Calculated properties

bixbyite In2O3 [Ia-3], N-for-O substitution (N_O), charge 0, spin 1/2, about C1 symmetry
functional: PBEsol on HSE06 geometries
spin population summed over all In atoms: 0.01 electrons
spin population summed over all N atoms: 0.72 electrons
spin population summed over all O atoms: 0.27 electrons